{"compound": "La2ZnSi", "space_group": "Amm2", "system": "on the lattice of La2AlSi", "method": "PBEsol", "λep": 0.384, "mean free path of electrons at 300 K [nm]": 3.638}